## Y2GaS (space group Cmcm)
HSE06 results
volume per atom: 22.4 Å3/atom